Calculated properties

transition state in the aqueous oxidation of the Si-Sb bond of SiH2(OH)-SbH2 (a cluster model of antimony-doped silicon) by ClO⁻, 3 further explicit waters, etchant at 1 mol/L, one-step oxidation; at this point: Si-O forms, Sb-O forms, Si-Sb breaks and O-Cl breaks / ωB97M-V/SMD//B3LYP-D4 / Si-Sb WBO (bond to leaving group): 0.90 / IAO charge on the central Si atom: 0.90 e / net atomic charge of the leaving Sb from IAO population analysis: 0.11 e / WBI(Si–O, forming): 0.26